[rev-vdW-DF2] H adatom on Ir(111) already carrying 3.9 N atoms/nm², surface cell area 1.03 nm²: d(H_ads–Ir_surf), shortest = 1.60 Å